α-cristobalite SiO2(101) with a single-silanol density of 4.9 nm⁻², band of the antisymmetric C-H stretch of CH3 bonded to O (4 modes per cell) at the reacting site after the step O-H* + SiPh(OMe)3 → O-SiPh(OMe)2* + MeOH, A_cell = 1.6 nm²
functional: r²SCAN+rVV10
remark: such values missed their lab check in r2SCAN+rVV10; the product may have lower forms
harmonic frequency ω of the band's lowest-frequency mode: 3097 cm⁻¹
harmonic wavenumber of the highest mode in the band: 3142 cm⁻¹
harmonic vibrational frequency for an electric field normal to the surface: 3100 cm⁻¹
band position (harmonic, electric vector parallel to the surface): 3112 cm⁻¹

otherwise H-saturated Si(110) surface, band of the bend of SiH bonded to three Si (6 modes per cell) at the reacting site before the step Cl* + H* → HCl(g) (at two bonded surface atoms (Si-Cl and Si-H)), A_cell = 1.3 nm²
functional: r²SCAN+rVV10
harmonic frequency ω of the band's lowest-frequency mode: 611 cm⁻¹
harmonic wavenumber of the highest mode in the band: 641 cm⁻¹

β-Si3N4(0001) covered with NH2 (6.0 nm⁻²) and NH (6.0 nm⁻²), band of the scissor of NH2 bonded to Si (6 modes per cell) at the reacting site after the step N-H* + MoF6 → N-MoF5* + HF, A_cell = 1.5 nm²
functional: r²SCAN+rVV10
remark: such values missed their lab check in r2SCAN+rVV10; the product may have lower forms
harmonic frequency ω of the band's lowest-frequency mode: 1534 cm⁻¹
harmonic wavenumber of the highest mode in the band: 1558 cm⁻¹
harmonic vibrational frequency for an electric field normal to the surface: 1555 cm⁻¹
band position (harmonic, electric vector parallel to the surface): 1540 cm⁻¹

Ge(100)-(2×1) with 0.5 ML OH and 0.5 ML H (one of each on every dimer, OH all on one side of the row), band of the bend of OH bonded to Ge (4 modes per cell), A_cell = 1.3 nm²
functional: r²SCAN+rVV10
harmonic frequency ω of the band's lowest-frequency mode: 928 cm⁻¹
harmonic wavenumber of the highest mode in the band: 954 cm⁻¹